{"formula": "a shorted capacitor of polar (Pca21) ZrO2 (001) between Mo(110) electrodes", "case": "8 cation planes thick, bcc Mo strained to fit the film, abrupt single-domain model, polarization counted from cubic fluorite, with 1 O removed for each outermost cation at its top interface, polarized away from the top interface", "xc": "TASK on r2SCAN+rVV10 geometries", "remark": "the same calculation in HSE06 missed its lab check", "electron barrier height for polarization directed away from the interface [eV]": 1.46, "φ_Bn at the interface where P points from the film into the electrode [eV]": 1.69, "hole Schottky barrier height with polarization pointing away from the interface [eV]": 3.66, "hole barrier height for polarization directed toward the interface [eV]": 3.43}
{"formula": "an interstitial O2 molecule in amorphous InGaZnO4 of low density (5.53 g/cm³)", "case": "mean over sites beside voids", "xc": "HSE06 (relaxed in HSE06) + transition-state theory with r2SCAN prefactors", "remark": "a learned potential made the glass; not checked against measurements; it may sooner change its charge at most sites; a lower hop is often missed; one hop doesn't show how mobile it is", "log10 of the lowest-barrier hop rate per second for O2 migration, charge 0, at 100 °C": -10.7, "log10 of the lowest-barrier hop rate per second for O2 migration, charge 0, at 250 °C": -4.4, "log10 of the lowest-barrier hop rate per second for O2 migration, charge 0, at 400 °C": -1.0}
{"formula": "β-Si3N4(0001) with 6.0 NH2 and 6.0 NH per nm²", "case": "band of the wag of CH2 bonded to C and N (mixed with the umbrella of CH3 bonded to C; 2 modes per cell) at the reacting site before the step N-Hf(NH2)(NEtMe)2* + NH3 → N-Hf(NH2)2(NEtMe)* + HNEtMe (earlier: Hf(NEtMe)4 binds at N-H and loses NEtMe as HNEtMe, then NH3 replaces the grafted group's NEtMe with NH2, releasing HNEtMe), 1.5 nm² cell", "xc": "r2SCAN+rVV10", "fraction of the band's vibrational character from the assigned motion [%]": 59}
{"formula": "gaseous Mn(OH)(hfac)⁻", "case": "quintet, anion of: (hexafluoroacetylacetonato)(hydroxo)manganese", "xc": "r2SCAN-D4//ωB97X-D3(BJ)", "ΔE_elec (septet minus quintet) [eV]": 0.24}
{"formula": "amorphous indium-zinc oxide (1:5 In:Zn)", "case": "O atom (bonded to 4 Zn; 3.88 Å from the defect) at interstitial H (charge -1; as a hydroxyl; nearest metals Zn at 2.4 Å, Zn at 2.4 Å, In at 2.6 Å, Zn at 2.7 Å and In at 2.9 Å)", "xc": "r2SCAN meta-GGA", "remark": "such values missed their lab check; a learned potential made the glass; it may ionize in a larger cell; metals trap two of the electrons, and in HSE06 such forms are almost never as stable as charge +1", "¹⁷O QCC (C_Q) [MHz]": 2.03, "η_Q": 0.48}
{"formula": "CF2/fluorinated MgO(111), 13.1 nm⁻² bridging F", "case": "coverage 1.09 per nm², intact", "xc": "r2SCAN+rVV10", "surface deformation energy [eV]": 0.00, "deformation energy of the adsorbate [eV]": 0.00, "interaction energy of the deformed adsorbate and surface [eV]": -0.16, "nonlocal vdW term of the adsorption energy [eV]": -0.10, "zero-point vibrational energy difference upon adsorption [eV]": 0.02, "maximum harmonic frequency of the adsorbate [cm-1]": 1212}
{"formula": "H interstitial near the interface of a-SiO2 and the (010) face of β-phase Ga2O3", "case": "5.3 Å into the β-Ga2O3 from interface 2, bonded to 1 O at charge +1, bonded to 1 O at charge -1", "xc": "HISS", "remark": "one site in one model; the H stays a proton, with its electrons on the stack's own atoms; the same calculation in HSE06 missed its lab check", "(+1/-1) defect level above E_V of β-Ga2O3 [eV]": 4.91}
{"formula": "reaction Ti(CH3)Cl3* + Si* → Ti(CH3)Cl2* + SiCl* on Si-terminated C54-TiSi2(111) precovered with 8.8 Si per nm²", "case": "1.36 nm² cell", "xc": "harmonic transition-state theory on rev-vdW-DF2", "remark": "this method missed its lab check on clean surfaces' barriers; the barrier may be too low, as DFT didn't follow the whole path; DFT didn't follow the whole path; may be too fast, as any rise to the separated fragments isn't counted", "log10(k_f/s⁻¹) at 200 °C, per site at unit coverages": 9.2, "log10(k_f/s⁻¹) at 300 °C, per site at unit coverages": 9.8, "log10(k_f/s⁻¹) at 400 °C, per site at unit coverages": 10.2}
{"formula": "tetragonal SrTiO3", "sg": "I4/mcm", "case": "Mo on Ti's site, charge +2, atom: O with 1 Mo at 1.90 Å, 1 Ti at 2.08 Å and 4 Sr at 2.71 to 2.92 Å, 1.9 Å from the defect", "xc": "r2SCAN meta-GGA", "ground-state partial charge on oxygen from Bader analysis [e]": -1.23, "O Bader charge variation ΔQ with respect to the perfect lattice [e]": 0.08}
{"formula": "hydroxylated wurtzite ZnO(10-10), with 3.0 terminal OH, 3.0 bridging OH and 3.0 H2O per nm²", "case": "C atom (in C9H21O3Ti; bonded to 3 H and C; one of 6 alike) of the adsorbed product of the step O-H* + Ti(OiPr)4 → O-Ti(OiPr)3* + iPrOH, coverage 0.75 per nm²", "xc": "HSE06 ΔSCF on r2SCAN+rVV10 geometries", "remark": "its lab check passed, but had no case like this; the product may have lower forms", "C 1s binding energy (referenced to the vacuum level of the adsorbate-free surface, calibrated to one measured line) [eV]": 289.69}
{"formula": "amorphous Al2O3 slab carrying 7.2 F atoms per nm² of surface", "case": "etch step *AlF2 + *O + HF(g) + HF(g) → *AlF2-F + *O-H + HF(g) (HF splitting its H-F bond over AlF2 and O, with a second HF as the proton's relay), at a site with one Al that starts bonded to F at 1.65, F at 1.72, O at 1.79 and O at 1.82 Å, 1.11 nm² cell", "xc": "RPBE//r2SCAN+rVV10", "remark": "not checked against measurements; one patch of a glass that a learned potential made; one site of one small amorphous model; other bonds change too; the surface is metastable, as it has a lower form", "overall reaction energy at the best site identified (reactants and products both separated) [eV]": -1.47}
{"formula": "the reaction cyclo[C(CH2)CCCHCH]* → cyclo[C(CH)CCCHCH]* + H* on Al-terminated D023-ZrAl3(110)", "xc": "rev-vdW-DF2", "length of the breaking C-H bond in the transition state [angstrom]": 1.52, "abs(ν_imag) at the TS, rigid slab [cm-1]": 1028, "q_Bader(ads) at the TS [e]": -3.82, "ΔE_ZPE‡ for the forward reaction [eV]": -0.18}
{"formula": "CuAl2 (copper dialuminide)", "sg": "I4/mcm", "case": "C16 structure, in shear on (110) along [001], other stresses relaxed", "xc": "r2SCAN meta-GGA", "shear modulus G at small strain [GPa]": 39}
{"formula": "orthorhombic antipolar ZrO2 (space group No. 61, Pbca) containing gallium on 6.25% of its cation sites and charge-balancing oxygen vacancies on 1.56% of its O sites", "case": "clamped to the polar phase's (111) plane at 0% biaxial strain, in its own lowest orientation, one quasi-random Zr30Ga2O63 cell", "xc": "r2SCAN+rVV10", "effective CN of Ga": 5.0, "average bond length l_av of Ga [angstrom]": 1.982, "effective CN of Zr": 6.7, "average bond length l_av of Zr [angstrom]": 2.145, "effective CN of O": 3.4, "average bond length l_av of O [angstrom]": 2.133}
{"formula": "SiO2(0001) (α-quartz) with 9.7 geminal silanols/nm², post-modified with 4.2 HCl/nm²", "case": "recoil ejection of Cl from the surface, kick along the outward normal to the Cl atom, which has no covalent bonds to the surface and lies 1.03 Å below the highest atom, 1.44 nm² cell at 0 K", "xc": "r2SCAN meta-GGA", "remark": "not checked against measurements; it's an ion on the surface but leaves neutral, so this includes moving an electron", "energy to remove a neutral Cl atom to infinity without relaxation [eV]": 5.62}
{"formula": "TaB2 (tantalum diboride)", "sg": "P6/mmm", "case": "Cr_i migration", "xc": "r2SCAN meta-GGA", "local magnetic moment on Cr in the most stable configuration [μB]": 0, "relaxation volume in the lowest-energy state [Å^3]": 20.3, "d_min(Cr-B) in the lowest-energy configuration [angstrom]": 1.94}
{"formula": "AlN (aluminum nitride)", "case": "S_N-S_N, charge 0, atom: Al with 2 N at 1.86 to 1.87 Å, 2 S at 2.22 to 2.42 Å and 2 Al at 2.45 to 2.63 Å, 2.2 Å from the defect", "xc": "PBEsol ΔSCF on r2SCAN geometries", "remark": "such values missed their lab check, which had only other elements", "Al 2p core-level shift (CLS) referenced to the ideal bulk crystal [eV]": -1.21}
{"formula": "zinc diffusion in the Cu lattice", "xc": "RPBE", "remark": "the same calculation in r2SCAN missed its lab check", "energy of Zn in the substitutional position above its ground-state configuration there [eV]": 0.00, "relative stability of the Zn_Cu–V_Cu pair (energy above the most stable Zn state there) [eV]": 0.95}
{"formula": "a-ZrO2/a-Al2O3 stack", "case": "Zr atom (bonded to 5 O at 1.92 to 2.28 Å; 1.8 Å from the defect's centre; 4.5 Å into the amorphous ZrO2 from the interface) at an O vacancy (charge 0; 5.7 Å into the amorphous ZrO2 from the interface) in a stack", "xc": "HSE06 ΔSCF", "remark": "atoms' shifts narrowly missed their lab check; one small model of the interface; includes a wider rearrangement of the stack", "Zr 3d CLS vs. mean BE inside defect-free a-ZrO2 [eV]": -1.15}
{"formula": "amorphous In-Ga oxide (In:Ga = 2:1)", "case": "Ga atom (bonded to 4 O; 2.97 Å from the defect) at an O vacancy holding one H (charge -1; as H on metal; the missing O was bonded to 2 In and 1 Ga; nearest metals Ga at 1.6 Å, In at 1.9 Å, In at 2.4 Å, In at 3.1 Å and Ga at 3.1 Å)", "xc": "LAK on r2SCAN geometries", "remark": "such values missed their lab check; a learned potential made the glass; metals trap two of the electrons, and in HSE06 such forms are almost never as stable as charge +1; the sign means little, as η is near 1", "⁷¹Ga QCC (C_Q) [MHz]": 17.7}
{"formula": "hydroxylated monoclinic HfO2(-111), with 2.3 terminal OH, 2.3 bridging OH and 2.3 H2O per nm²", "case": "Si atom (in Cl4Si2; bonded to Cl and Si, and to 2 O of the surface) of reacted Si2Cl6 (split into Cl4Si2 (on O) and 2 × Cl (on Hf)), coverage 0.76 per nm²", "xc": "PBEsol ΔSCF on r2SCAN+rVV10 geometries", "remark": "its lab check passed, but had no case like this; other products may be lower", "Si 2p3/2 binding energy (referenced to the vacuum level of the adsorbate-free surface, calibrated to one measured line) [eV]": 107.02}
{"formula": "interstitial Si near the interface of SiO2 on Si(001) (model 3)", "case": "1.0 Å into the amorphous SiO2 from interface 1, bonded to 3 O at charge +2, bonded to 1 H + 3 Si at charge 0", "xc": "r2SCAN meta-GGA", "remark": "one site in one model; shallow levels aren't counted; includes a wider rearrangement of the stack; the defect moves or rebonds away from this site", "stable charge state throughout the Si band gap [e]": 0.00}
{"formula": "4H-SiC", "sg": "P63mc", "case": "Be on Si's site, 4H polytype, charge -2, on the Si site with 4 C at 1.89 to 1.90 Å, atom: C with 3 Si at 1.83 to 1.84 Å and 1 Be at 1.90 Å, 1.9 Å from the defect", "xc": "HSE06 ΔSCF on r2SCAN geometries", "remark": "such values missed their lab check", "C 1s XPS chemical shift vs. the equivalent site in the defect-free crystal [eV]": -1.76, "ΔE_B(C 1s) relative to the perfect-crystal C site average [eV]": -1.74}
{"formula": "the aqueous cleavage of the Sn-O bond of SnF3-OSi(OH)3 (a cluster model of a silicate of Sn) by OH⁻", "case": "3 further explicit waters, etchant at 1 mol/L, hydrolysis", "xc": "r2SCAN-D4/SMD//B3LYP-D4", "remark": "this method missed its lab check; the metal has fewer neighbors than in many solids, so may react far more easily than its film; the metal may hold too few waters; ωB97M-V's barriers on metals are below measured ones; forms with a further bridge, which can be much lower, were left out", "effective activation Gibbs energy at 25 °C (maximum rise above the lowest preceding minimum, reactants included) [kJ mol⁻¹]": 51.5, "log10 of the pseudo-first-order Eyring rate constant per bond in s⁻¹ at 25 °C and 1 mol/L etchant": 3.8}
{"formula": "amorphous In-Ga-Zn oxide (In:Ga:Zn = 4:1:1)", "case": "O atom (neighbours Zn at 1.93 Å (which has 4 O), In at 2.11 Å (6 O), In at 2.15 Å (5 O), In at 2.53 Å (4 O); 3.1 Å from the defect) at an O vacancy (charge 0; the missing O was bonded to 4 In; nearest metals In at 1.8 Å, In at 2.1 Å, In at 2.2 Å, In at 2.8 Å and In at 3.5 Å)", "xc": "r2SCAN with a full core hole", "remark": "such values missed their lab check; a learned potential made the glass; includes a lasting rearrangement of the glass", "O K-edge onset energy relative to that of the same atom in the defect-free cell [eV]": -0.80, "E_centroid(with defect) − E_centroid(without defect) for the same atom's O K-edge absorption [eV]": -0.14}
{"formula": "Co_Mo–H_ad complex in free-standing monolayer 2H-MoS2", "xc": "HSE06 hybrid DFT", "remark": "a hybrid suits the metal reservoir poorly; a lower bound, as the guest's own compounds aren't counted; not checked against measurements", "E_f(q = 0) (Mo-rich, Co from hcp Co, H from H2 gas) [eV]": 4.04, "E_f(q = 0) (S-rich, Co from hcp Co, H from H2 gas) [eV]": 1.12}
{"formula": "Si(100)-(2×1), with one H on each dimer atom", "case": "reaction Si-H* + SiH2(NMe2)2 → Si-SiH2(NMe2)* + HNMe2 (ligand exchange on a hydrogen-ended surface), 1.18 nm² cell", "xc": "r2SCAN+rVV10", "ΔE_ZPE for the forward barrier from the adsorbed state [eV]": 0.12, "ZPE contribution to the barrier height measured from the separated reactants [eV]": 0.13, "change in zero-point energy upon adsorption, before any reaction [eV]": 0.01, "zero-point energy correction to the reaction energy (separated reactants to separated products) [eV]": 0.06}
{"formula": "Ruddlesden-Popper Sr5Zr4O13", "case": "stress-free, space group Cmc21, the ideal Ruddlesden-Popper cell's axes a ≤ b", "xc": "PBEsol on r2SCAN+rVV10 geometries", "remark": "not checked against measurements", "mean Born effective charge Z*_aa of O [e]": -2.76, "mean Born charge of oxygen in the b direction [e]": -2.76, "average Born effective charge of O along the c axis [e]": -2.71}
{"formula": "hexagonal La2O3", "sg": "P-3m1", "case": "Si on La's site next to a vacancy of O, charge 0, spin 1/2, on the O site with 4 La at a mean 2.39 Å, about Cs symmetry, nucleus: La with 7 O at 2.33 to 2.77 Å, 3.85 Å from the atom with the most spin, mean of 2 alike", "xc": "r2SCAN on HSE06 geometries", "remark": "this charge is never the stable one", "net unpaired spin inside the atomic Voronoi polyhedron [electrons]": 0.006}
{"formula": "amorphous gallium-zinc oxide (1:1 Ga:Zn)", "case": "O atom (bonded to 1 Ga and 2 Zn; 3.75 Å from the defect) at interstitial H (charge -1; as a hydroxyl; nearest metals Zn at 2.5 Å, Ga at 2.6 Å, Ga at 2.6 Å, Zn at 2.7 Å and Zn at 2.9 Å)", "xc": "r2SCAN meta-GGA", "remark": "not checked against measurements; a learned potential made the glass; metals trap two of the electrons; without the cell's charged background, about 0.2 eV higher per unit of positive charge; with the core hole its sign may differ", "initial-state O 1s core-level shift (CLS) from the mean O binding energy in the defect-free film [eV]": -0.31, "O 1s BE shift (initial state only, same atom, defective minus pristine) [eV]": 0.02}
{"formula": "2H-tungsten diselenide", "case": "N_Se-P_Se, 2H polytype, at the measured lattice, charge 0, C1 symmetry, local vibrational mode: the 3rd highest of 7", "xc": "r2SCAN meta-GGA", "ν_harm(¹⁵N) − ν_harm(¹⁴N) for isotopic substitution of the defect N [cm-1]": -18.5}
{"formula": "dissociation of adsorbed CHCHO into adsorbed C2H2 and O on Ir(100)", "xc": "RPBE//rev-vdW-DF2", "forward barrier E_a,fwd, referenced to the adsorbed reactant [eV]": 0.91}